Simulation summary

When an O atom (bonded to 2 Ga and 1 Zn; 1.99 Å from the defect) at interstitial H (charge -1; as a hydroxyl; nearest metals Ga at 2.4 Å, Zn at 2.5 Å, Ga at 2.8 Å, Ga at 2.9 Å and In at 3.0 Å) in a-InGaZnO (In:Ga:Zn = 4:2:3) is calculated with r²SCAN (remark: such values missed their lab check; a learned potential made the glass; it may ionize in a larger cell; metals trap two of the electrons, and in HSE06 such forms are almost never as stable as charge +1; includes a lasting rearrangement of the glass; the sign means little, as η is near 1), the C_Q(¹⁷O) is -3.24 MHz and the EFG asymmetry parameter η is 0.92. We ran r²SCAN on an O atom (bonded to 3 In and 1 Zn; 2.72 Å from the defect) at interstitial H (charge -1; as a hydroxyl; nearest metals Zn at 2.4 Å, Zn at 2.5 Å, In at 2.6 Å, In at 2.6 Å and In at 3.1 Å) in a-InGaZnO (In:Ga:Zn = 5:1:6) (remark: not checked against measurements; a learned potential made the glass; it may ionize in a larger cell; metals trap two of the electrons, and in HSE06 such forms are almost never as stable as charge +1; includes a lasting rearrangement of the glass; without the cell's charged background, about 0.2 eV higher per unit of positive charge; with the core hole its sign may differ) and found that its O 1s XPS binding energy shift (initial-state approximation) referenced to the mean of all O sites in the defect-free film is -0.05 eV and its O 1s binding energy shift in the initial-state approximation, relative to the same atom without the defect is -0.09 eV. When aqueous-phase Ge-O bond scission by H3PO4 in the SiGe oxide model cluster GeF3-OSiH3 (associative pathway, 3 additional explicit waters, etchant concentration 1 mol/L) is calculated with PBE0-D3(BJ)/SMD//B3LYP-D4 (remark: this method missed its lab check; no saddle was found, so a constrained structure stands in for it), the Gibbs free energy of the first transition state (Ge-O bond formation and H transfer) relative to the separated reactants at 25 °C is 32.2 kJ mol⁻¹. When Sc-doped, O-deficient tetragonal HfO2 (P42/nmc) with Sc on 6.25% of cation sites and compensating vacancies on 1.56% of O sites (epitaxially strained to the (111) plane of the polar phase at 0% biaxial strain, in its own lowest-energy orientation, single Hf30Sc2O63 SQS) is calculated with GGA-PBEsol (remark: not checked against measurements; the tetragonal cell is distorted, and is tetragonal only on average), the smallest pseudocubic lattice constant is 5.066 Å, the intermediate-length cell edge in the pseudocubic setting is 5.113 Å and the longest pseudocubic lattice parameter is 5.131 Å. We ran GGA-PBEsol on wz-ZnO with a cation-site Ca concentration of 41.7% (zero stress, one Zn28Ca20O48 special quasirandom structure (SQS), single-domain) (remark: not checked against measurements) and found that its piezoelectric tensor component e33 is 2.10 C m⁻², its piezoelectric tensor component e31 is -0.60 C m⁻², its piezoelectric tensor component e15 is -0.36 C m⁻² and its e31,f is -2.70 C m⁻². We ran GGA-PBEsol on vacancy-assisted diffusion of substitutional Cu on Ca sites in fluorite calcium difluoride (path: the lowest for long-range travel, charge -2) (remark: not checked against measurements) and found that its activation barrier for hopping is 1.70 eV. When a single Ag adatom on the Ag(111) surface is calculated with transition-state theory on r2SCAN+rVV10 (remark: this method missed its lab check on barriers; only a scale, as the barrier is under 3 kT), the hopping rate per path in the easiest direction at 25 °C is 1.2e+11 s⁻¹, the hopping rate per path in the easiest direction at 100 °C is 2e+11 s⁻¹, the hopping rate per path in the easiest direction at 250 °C is 3.4e+11 s⁻¹ and the hopping rate per path in the easiest direction at 400 °C is 4.6e+11 s⁻¹. When the gas-phase reaction TaF2Cl3 → TaF2Cl2 + Cl is calculated with ωB97M(2)//PBE0-D3(BJ), the bond strength as the dissociation enthalpy at T = 298 K is 391.2 kJ mol⁻¹. We ran optB88-vdW//rev-vdW-DF2 on the overall reaction Mo(CH2CHCHCH2)3(g) + 12 H2O2(g) → Mo(s) + 12 CO2(g) + 21 H2(g) (remark: this method missed its lab check, putting depositions too far uphill) and found that its ΔEel for the reaction is -32.06 eV, its ΔG at 200 °C with each gas at 1 bar is -47.30 eV, its ΔG at 300 °C with each gas at 1 bar is -49.66 eV and its ΔG at 400 °C with each gas at 1 bar is -52.05 eV. When Al–amidinate bond cleavage on Al/Co-terminated CoAl(110) (Al(iPr-amd)Cl2* → AlCl2* + iPr-amd*) (iPr-amd: N,N'-diisopropylacetamidinate) is calculated with rev-vdW-DF2, the r(Al···N) of the scissile bond in the transition structure is 2.54 Å, the magnitude of the imaginary frequency at the transition state in the rigid-slab approximation is 104 cm^-1, the net Bader charge of the adsorbate at the transition state is -0.36 e and the E_ZPE(TS) − E_ZPE(IS) is -0.02 eV. When Ru(CH3)F4(a) → RuF4(a) + CH3(a) on the ruthenium (0001) surface is calculated with RPBE//rev-vdW-DF2 (remark: this method puts whole depositions too far uphill), the ΔE_rxn (species adsorbed separately) is -0.25 eV. When the band of the antisymmetric C-H stretch of CH3 bonded to N (4 modes per cell) at the reacting site after the step O-H* + O-Hf(NEtMe)3* → (O)2Hf(NEtMe)2* + HNEtMe (earlier: Hf(NEtMe)4 binds at O-H and loses NEtMe as HNEtMe) on amorphous SiO2 with 4.1 OH per nm² (1.5 nm² cell) is calculated with GGA-PBEsol (remark: not checked against measurements; one small patch, and a learned potential made the glass; the product may have lower forms; rough, from few k-points), the total in-plane IR intensity per cell (both components added) is 72 km/mol.